Simulation summary

crystal	case	method	remark	defect-induced initial-state Zn 2p core-level shift for one atom 3.8 Å from the defect center [eV]	defect-induced initial-state Ga 2p core-level shift for one atom 4.1 Å from the defect center [eV]	defect-induced initial-state In 3d core-level shift for one atom 4.3 Å from the defect center [eV]	initial-state ΔBE(O 1s) due to the defect (single atom, lower ΔBE of 2 site types 4.5 Å from defect center) [eV]	defect-induced chemical shift of the oxygen 1s binding energy (initial state, one atom, higher-valued of 2 environments at 4.5 Å from the defect centre) [eV]
amorphous HfO2 on amorphous In3GaZn2O8	N on O's site with added H (charge +3; spin moment 1 μB; 1.8 Å into the amorphous In3GaZn2O8 from the interface; nearest its centre are Zn at 1.1 Å, O at 1.5 Å and H at 1.9 Å) in a stack	PBEsol on HSE06 geometries	atoms' shifts narrowly missed their lab check; one small model of the interface; includes a wider rearrangement of the stack; atoms move off their sites; a lower structure may be missing	0.75	0.72	0.38	-0.09	0.42